{"formula": "IrLaSi3(100) surface", "sg": "I4mm", "case": "6.4-Å-thick slab", "xc": "vdW-DF2", "remark": "doubtful: it includes the strain energy of another functional's geometry", "surface energy per unit area [J/m²]": 0.94}
{"formula": "Ge3SSeTe(010) surface", "sg": "Cm", "case": "10.0-Å-thick slab", "xc": "rev-vdW-DF2", "remark": "doubtful: it includes the strain energy of another functional's geometry", "surface energy per unit area [J/m²]": 0.43}
{"formula": "CdHgSTe(11-20) surface", "sg": "R3m", "case": "6.6-Å-thick slab", "xc": "PET-MAD-S 1.6+D3(BJ) (machine-learned potential)", "surface energy per unit area [J/m²]": 0.38}
{"formula": "GaAgSeTe(010) surface", "sg": "Cm", "case": "7.9-Å-thick slab", "xc": "PBEsol", "remark": "doubtful: the cells may differ in a second way, such as a distortion that only some of them made, so their differences needn't come from the stated change", "surface energy per unit area [J/m²]": 0.28}
{"formula": "InScNP", "sg": "R3m", "case": "(11-20) surface, 3.8 Å film", "xc": "PET-MAD-S 1.6+D3(BJ) (machine-learned potential)", "surface energy per unit area [J/m²]": 0.71}
{"formula": "CoFeB2(010) surface", "sg": "Amm2", "case": "4.3-Å-thick slab", "xc": "SevenNet-0 (machine-learned potential)", "surface energy per unit area [J/m²]": 2.61}
{"formula": "PbSiC2(11-20) surface", "sg": "R3m", "case": "5.1-Å-thick slab", "xc": "PBEsol", "surface energy per unit area [J/m²]": 1.16}
{"formula": "Ge2SiN4(010) surface", "sg": "P2_1/m", "case": "7.5-Å-thick slab", "xc": "LDA", "surface energy per unit area [J/m²]": 2.60}
{"formula": "GaPt2Sb(100) surface", "sg": "Pmn2_1", "case": "7.6-Å-thick slab", "xc": "PET-OMat-S (machine-learned potential)", "surface energy per unit area [J/m²]": 0.85}
{"formula": "PdPtSi2(010) surface", "sg": "P2_1/m", "case": "7.1-Å-thick slab", "xc": "rev-vdW-DF2", "remark": "doubtful: it includes the strain energy of another functional's geometry", "surface energy per unit area [J/m²]": 1.74}
{"formula": "FeB-type hafnium monosilicide(100) surface", "sg": "Pnma", "case": "3.4-Å-thick slab", "xc": "r2SCAN+rVV10", "remark": "doubtful: it includes the strain energy of another functional's geometry", "surface energy per unit area [J/m²]": 2.75}
{"formula": "Ti3CN2(001) surface", "sg": "I4/mmm", "case": "12.7-Å-thick slab", "xc": "WC", "remark": "doubtful: it includes the strain energy of another functional's geometry", "surface energy per unit area [J/m²]": 1.34}
{"formula": "rock-salt NaBr", "sg": "Fm-3m", "case": "(110) surface, 4.2 Å film", "xc": "PBEsol", "surface energy per unit area [J/m²]": 0.25, "observed": "NaBr (Fm-3m): surface energy = 0.178 J/m² ((001) face, extrapolated to 0 K, cleavage or contact angle)"}
{"formula": "Ag2In3", "sg": "P-3m1", "case": "(10-10) surface, 12.2 Å film", "xc": "PBEsol", "surface energy per unit area [J/m²]": 0.76}
{"formula": "SnZnAsSb(11-20) surface", "sg": "R3m", "case": "10.6-Å-thick slab", "xc": "r2SCAN", "surface energy per unit area [J/m²]": 0.54}
{"formula": "SnSiO4(010) surface", "sg": "Cmmm", "case": "16.1-Å-thick slab", "xc": "rigid-ion Morse (force field)", "surface energy per unit area [J/m²]": 1.97}